DFT results

| Crystal | Space group | Functional | Result |
|---|---|---|---|
| Ti-W compound TiW3 | Fm-3m | Eliashberg theory (on r²SCAN's linear response, with PBEsol's spin-orbit correction) | λ × mean-squared phonon energy from r2SCAN (SOC correction included, if any) 180 meV²; logarithmic average phonon frequency ω_log 18.3 meV |
| calcium magnesium oxide Ca3MgO | Pm-3m | r2SCAN | λ × mean-squared phonon energy from r2SCAN (SOC correction included, if any) 90 meV²; logarithmic average phonon frequency ω_log 18.3 meV |
| scandium hafnium nitride Sc5Hf3N8 | R-3m | Eliashberg theory (on r²SCAN's linear response, with PBEsol's spin-orbit correction) | λ × mean-squared phonon energy from r2SCAN (SOC correction included, if any) 872 meV²; logarithmic moment ω_log of the Eliashberg spectral function at the r2SCAN level, after any spin-orbit correction 42.0 meV |
| Ti4TaN4 | I4/m | Eliashberg theory (on r²SCAN's linear response, with PBEsol's spin-orbit correction) | λ × mean-squared phonon energy from r2SCAN (SOC correction included, if any) 917 meV²; logarithmic moment ω_log of the Eliashberg spectral function at the r2SCAN level, after any spin-orbit correction 33.6 meV |
| titanium telluride TiTe3 | P2_1/m | Eliashberg theory (on r²SCAN's linear response, with PBEsol's spin-orbit correction) | λ × mean-squared phonon energy from r2SCAN (SOC correction included, if any) 114 meV²; logarithmic moment ω_log of the Eliashberg spectral function at the r2SCAN level, after any spin-orbit correction 8.9 meV |
| Cu-Be compound Cu7Be6 | I4/mmm | r2SCAN | λ × mean-squared phonon energy from r2SCAN (SOC correction included, if any) 451 meV²; logarithmic average phonon frequency ω_log 27.6 meV |
| Mo2Ir3B5 | Imm2 | Eliashberg theory (on r²SCAN's linear response, with PBEsol's spin-orbit correction) | λ × mean-squared phonon energy from r2SCAN (SOC correction included, if any) 547 meV²; logarithmic moment ω_log of the Eliashberg spectral function at the r2SCAN level, after any spin-orbit correction 25.5 meV |
| ScNi2B2C | Cmcm | r2SCAN | λ × mean-squared phonon energy from r2SCAN (SOC correction included, if any) 516 meV²; logarithmic moment ω_log of the Eliashberg spectral function at the r2SCAN level, after any spin-orbit correction 28.1 meV; pair-breaking current density in the absence of defects 0.00 MA/cm² |
| Ni-Sn compound NiSn3 | P6_3/m | Eliashberg theory (on r²SCAN's linear response, with PBEsol's spin-orbit correction) | λ × mean-squared phonon energy from r2SCAN (SOC correction included, if any) 66 meV²; logarithmic moment ω_log of the Eliashberg spectral function at the r2SCAN level, after any spin-orbit correction 8.7 meV |
| scandium zirconium nitride Sc5ZrN4 | C2/m | r2SCAN | λ × mean-squared phonon energy from r2SCAN (SOC correction included, if any) 457 meV²; logarithmic average phonon frequency ω_log 38.2 meV |
| Mg3B5C | R32 | r2SCAN | λ × mean-squared phonon energy from r2SCAN (SOC correction included, if any) 1231 meV²; logarithmic moment ω_log of the Eliashberg spectral function at the r2SCAN level, after any spin-orbit correction 66.7 meV |
| Ti5C4H | P3m1 | r2SCAN | λ × mean-squared phonon energy from r2SCAN (SOC correction included, if any) 1028 meV²; logarithmic average phonon frequency ω_log 45.2 meV |
| V-Mo compound VMo7 | P4/mmm | r2SCAN | λ × mean-squared phonon energy from r2SCAN (SOC correction included, if any) 216 meV²; logarithmic moment ω_log of the Eliashberg spectral function at the r2SCAN level, after any spin-orbit correction 24.1 meV |
| hafnium titanium nitride HfTi2N2 | Immm | Eliashberg theory (on r²SCAN's linear response, with PBEsol's spin-orbit correction) | λ × mean-squared phonon energy from r2SCAN (SOC correction included, if any) 708 meV²; logarithmic moment ω_log of the Eliashberg spectral function at the r2SCAN level, after any spin-orbit correction 32.3 meV |
| LaNi5Ge2 | Immm | r2SCAN | λ × mean-squared phonon energy from r2SCAN (SOC correction included, if any) 71 meV²; logarithmic moment ω_log of the Eliashberg spectral function at the r2SCAN level, after any spin-orbit correction 12.3 meV |
| HfMoN | P4/nmm | Eliashberg theory (on r²SCAN's linear response, with PBEsol's spin-orbit correction) | λ × mean-squared phonon energy from r2SCAN (SOC correction included, if any) 459 meV²; logarithmic moment ω_log of the Eliashberg spectral function at the r2SCAN level, after any spin-orbit correction 25.9 meV |
| Co7NiSi16 | Fm-3m | r2SCAN | λ × mean-squared phonon energy from r2SCAN (SOC correction included, if any) 393 meV²; logarithmic moment ω_log of the Eliashberg spectral function at the r2SCAN level, after any spin-orbit correction 28.4 meV; Bc(0 K) 0 mT |
| palladium selenide Pd3Se2 | R32 | r2SCAN | λ × mean-squared phonon energy from r2SCAN (SOC correction included, if any) 75 meV²; logarithmic moment ω_log of the Eliashberg spectral function at the r2SCAN level, after any spin-orbit correction 14.4 meV |
| CsCl-type FeSi | - | r2SCAN | λ × mean-squared phonon energy from r2SCAN (SOC correction included, if any) 35 meV²; logarithmic moment ω_log of the Eliashberg spectral function at the r2SCAN level, after any spin-orbit correction 16.9 meV |
| La2SbO | P4/nmm | Eliashberg theory (on r²SCAN's linear response, with PBEsol's spin-orbit correction) | λ × mean-squared phonon energy from r2SCAN (SOC correction included, if any) 180 meV²; logarithmic moment ω_log of the Eliashberg spectral function at the r2SCAN level, after any spin-orbit correction 13.1 meV |